Computed values

| crystal | space group | case | functional | remark | result |
|---|---|---|---|---|---|
| Na2BaSiTe4 | I-42m | - | PET-OMAD-S+D3(BJ) (machine-learned potential) | - | energy of formation -0.79 eV/atom |
| MgLaScCd | Imm2, No. 44 | - | SG4 | - | volume 25.7 Å³/atom |
| CuBSe2 | C2/m | - | PBEsol | - | elastic Debye temperature 241.4 K |
| Ga3AlPAs3 | Pmm2 | - | PBEsol | doubtful | mean electronic relative permittivity 11.89; long-wavelength refractive index (mean over directions) 3.449 |
| In2Au2Sn | P-3m1, No. 164 | - | PBEsol | - | energy of formation -0.15 eV/atom |
| CdHg2ZnS4 | I-42m, No. 121 | - | HSE06 | - | lowest optical phonon at the zone centre (negative if imaginary) 35.15 cm⁻¹ |
| GaBr2I | P-1, No. 2 | at 8 GPa | HSE06+D3 | - | volume 26.0 Å³/atom |
| SrCuLaSe3 | P21/m, No. 11 | - | PBEsol | doubtful | mean electronic relative permittivity 7.314; mean lattice thermal conductivity at 300 K 1.385 W/(m K); mean lattice thermal conductivity at 300 K with a single isotope of each element 1.393 W/(m K); long-wavelength refractive index (mean over directions) 2.704 |
| Sc4As3S | Cmmm, No. 65 | +1% biaxial strain in the (001) plane | r²SCAN | - | computed band gap 0.00 eV |
| 1T-SiTe2 | - | +2% uniaxial strain along [11-20], other dimensions held | optB88-vdW | - | mean Fermi velocity 4.226 10⁵ m/s; energy relative to the unstrained cell 2.883 meV/atom; uniaxial stress, positive in tension 1.467 GPa |
| Al2PAs | R3m | +0.75% biaxial strain in the (0001) plane | GFN1-xTB (tight binding) | - | volume 21.7 Å³/atom |
| ZnSnCl6 | R-3, No. 148 | - | PET-MAD-S 1.6+D3(BJ) (machine-learned potential) | - | lowest optical phonon at the zone centre (negative if imaginary) 68.37 cm⁻¹ |